Computed values

compound	system	method	remark	activation barrier with respect to the separately adsorbed reactants [eV]
the reaction Rh(EtCp)(chd)* + O* → Rh(cyclo[C(CHCH3)CHCHCHCH])(chd)* + OH* on Rh(100)	chd: 1,3-cyclohexadiene	optB88-vdW//rev-vdW-DF2	the same calculation in rev-vdW-DF2 missed its lab check	0.86
elementary step CH3OH* + F* → CH3O* + HF* on Ir(100)	-	r2SCAN+rVV10//rev-vdW-DF2	the same calculation in rev-vdW-DF2 missed its lab check; a lower minimum lies just before the saddle; the top lies below the separated reactants or products	0.05